Simulation summary

crystal; system; functional; remark; result
reaction Co(CH2CHCH2)* → Co* + CH2CHCH2* on Co/Si-terminated CoSi(100) precovered with 15.4 Si per nm²; 1.17 nm² surface supercell; r2SCAN+rVV10//rev-vdW-DF2; "the same calculation in rev-vdW-DF2 missed its lab check on clean surfaces' barriers; the surface itself rearranges; the layer rearranges into a higher form than its reference, and a lower one may exist; the energy of spin polarization is rev-vdW-DF2's; the slab's lower magnetic state isn't used"; "E_a from the adsorbed reactant 1.02 eV; reverse activation barrier from the separately adsorbed products 2.42 eV"
amorphous In-Ga-Zn oxide (In:Ga:Zn = 1:4:1); "O atom (bonded to 1 In and 2 Ga; 1.71 Å from the defect) at an O vacancy holding two H (charge +2; as one H on metal and a hydroxyl; the missing O was bonded to 3 Ga; nearest metals Ga at 1.8 Å, Ga at 2.4 Å, Ga at 2.8 Å, Ga at 2.9 Å and Ga at 3.1 Å)"; HSE06 on r2SCAN geometries; "such values missed their lab check; a learned potential made the glass"; C_Q (e²qQ/h) of ¹⁷O -5.81 MHz
a-Si3N4 with 4.3 NH2/nm² and 4.3 NH/nm²; "tricarbonyl(trimethylenemethane)ruthenium adsorbed on a full inhibitor layer of CF3COOH (bound by CF3COOH + NH2* → C2O2F3* + NH3; 3.4 per nm²), 1.16 nm² surface unit cell"; r2SCAN+rVV10; "one patch of a glass that a learned potential made; the slab has a lower form"; "nearest-neighbor distance from the molecule's H to inhibitor F 2.33 angstrom; height of the precursor's Ru relative to the undisturbed layer's topmost non-H atom 0.2 angstrom; net Bader charge on the adsorbed molecule 0.02 e"
amorphous In-Zn-O with In:Zn = 1:1; "Zn atom (bonded to 4 O; 2.69 Å from the defect) at an O vacancy (charge +2; the missing O was bonded to 3 In and 2 Zn; nearest metals In at 2.0 Å, In at 2.4 Å, Zn at 2.5 Å, Zn at 2.7 Å and In at 2.7 Å)"; DFT-r2SCAN; "not checked against measurements; a learned potential made the glass; without the cell's charged background, about 0.2 eV higher per unit of positive charge; with the core hole its sign may differ"; "initial-state Zn 1s binding energy relative to the average for zinc in the defect-free film 0.15 eV; Zn 1s BE shift (initial state only, same atom, defective minus pristine) 0.19 eV"
single water molecule incorporated molecularly or as two hydroxyl groups in amorphous indium gallium zinc oxide (In:Ga:Zn = 3:1:1); at a site beside a void where it rests at charge 0 as two hydroxyls, with O bonded to In at 2.20 Å, In at 2.21 Å, In at 2.42 Å, and O bonded to Ga at 1.88 Å, In at 2.16 Å, Fermi level at the conduction band minimum, against water vapour; DFT-r2SCAN; "a learned potential made the glass; not checked against measurements, and a related check on crystals missed; without dispersion; one site in one model"; E_form, charge state 0 -1.24 eV
an isolated pair of neutral Cu and Cs atoms; lowest electronic state found, relative to the separate atoms; scalar-relativistic ωB97M-V; not checked against measurements; "interaction energy ΔE_int at 0.3 Å 9554.7 eV; interaction energy ΔE_int at 0.35 Å 6427.3 eV; interaction energy ΔE_int at 0.45 Å 3185.5 eV; interaction energy ΔE_int at 0.5 Å 2278.0 eV; interaction energy ΔE_int at 0.6 Å 1255.2 eV; interaction energy ΔE_int at 0.7 Å 740.2 eV"
near-interface Ge DB (three Ge back bonds) with extra H in HfO2/Ge(001); 0.6 Å inside the Ge from interface 2, where its bottom (001) surface meets HfO2; DFT-r2SCAN; "one site in one model; a lower structure may be missing; not checked against measurements"; "hydrogen binding energy (positive when bound, relative to the free atom) for a charge-conserving reaction at q = 0 3.14 eV; binding energy referenced to a single H atom in vacuum (p-type limit with E_F at the Ge VBM, positive for exothermic binding) 2.90 eV; H detachment energy to a free atom (electron chemical potential at Ge midgap, positive if bound) 2.76 eV; energy required to remove H as a free atom with E_F at the bottom of the Ge conduction band 2.63 eV"
monoclinic (P21/c) ZrO2 with Y on 12.5% of the cation sites and compensating vacancies on 3.12% of the O sites, with the dopants clustered on neighbouring sites; σ = 0, Zr28Y4O62 supercell; DFT (LDA); not checked against measurements; calculated energy band gap (counting any defect levels) 3.54 eV
homogeneous gas reaction RuO4 + H2O → RuO3(OH)2 (addition route); -; r2SCAN-D4//ωB97X-D3(BJ); "not checked against measurements; a species has a lower, rearranged form"; 298 K reaction enthalpy 83.8 kJ mol⁻¹
clean (110) facet of W; "MoO2Cl2 adsorbed on a full inhibitor layer of 3-hexyne (bound by hexyne → C6H9* + ½ H2; 3.4 per nm²), A = 1.48 nm², P = 10 Pa"; transition-state theory on optB88-vdW//r2SCAN+rVV10; "not checked against measurements; with estimated vibrations"; log10(θ) at adsorption-desorption equilibrium for the intact molecule, 400 °C, reactions ignored -8.3
reaction Si3H8* → SiH3SiHSiH3* + H* on Ru/Si-terminated CsCl-type RuSi(110) precovered with 1.2 dmbd per nm²; 1.7 nm² cell, dmbd: 2,3-dimethylbutadiene; r2SCAN+rVV10//rev-vdW-DF2; "the same calculation in rev-vdW-DF2 missed its lab check on clean surfaces' barriers; a bond is so stretched that an adsorbate may be little more than its pieces; an adsorbed state may be short-lived; the surface itself rearranges"; reverse activation barrier from the separately adsorbed products 0.20 eV
reaction Nb(Cp)* + H* → Nb* + CpH* on Si-terminated NbSi2(10-12); -; harmonic transition-state theory on RPBE//rev-vdW-DF2; "the saddle has no imaginary mode on a rigid slab; the saddle is only one stage's, and another may be higher; the barrier may be too low, as DFT didn't follow the whole path; DFT didn't follow the whole path"; "lg(k_f/s⁻¹) at 200 °C, site-normalised, unit coverages -31.4; lg(k_f/s⁻¹) at 300 °C, site-normalised, unit coverages -23.9; lg(k_f/s⁻¹) at 400 °C, site-normalised, unit coverages -18.5"
hydroxylated α-Al2O3(0001) (15.3 bridging OH/nm²); "B atom (in B2H5; bonded to 3 H and B, and to O of the surface) of the adsorbed product of the step O-H* + B2H6 → O-B2H5* + H2, at a coverage of 0.73/nm²"; PBEsol ΔSCF on r2SCAN+rVV10 geometries; "not checked against measurements; the product may have lower forms"; B 1s binding energy minus that of B bonded to 4 H and B in gaseous B2H6 -1.11 eV
gaseous tetrakis(tert-butoxo)tin (Sn(OtBu)4); "C atom (bonded to 3 H and C; one of 12 alike), isolated molecule"; HSE06 ΔSCF on r2SCAN+rVV10 geometries; -; "C 1s core ionization energy (vacuum-level reference, calibrated using one measured peak) 290.09 eV; C 1s BE shift from C with 4 bonded H neighbors in CH4 vapor -0.75 eV"
Cl–Ge pair (neutral atoms, isolated); lowest-energy state found, with respect to the isolated atoms; scalar-relativistic MP2; not checked against measurements; "interaction energy ΔE_int at 0.9 Å 132.5 eV; interaction energy ΔE_int at 1 Å 87.17 eV; interaction energy ΔE_int at 1.1 Å 56.87 eV; interaction energy ΔE_int at 1.2 Å 36.04 eV; interaction energy ΔE_int at 1.3 Å 21.82 eV; interaction energy ΔE_int at 1.4 Å 12.27 eV"
Cu2O(100) with 5.6 bridging OH per nm² (a model of copper's native oxide), carrying the product of O-H* + MoCl5 → O-MoCl4* + HCl; reaction MoCl4* + H2 → MoHCl3* + HCl, A = 1.43 nm², P = 10 Pa; transition-state theory on rev-vdW-DF2//r2SCAN+rVV10; "not checked against measurements; a lower path may exist"; "Arrhenius activation energy at 250 °C, relative to the adsorbed state 1.10 eV; log10[k(250 °C)/s⁻¹] for the adsorbed precursor state reacting 1.0; log10(k_−1/s⁻¹) for the reverse step at 250 °C 11.5; log10 of the reaction probability at 250 °C -13.9"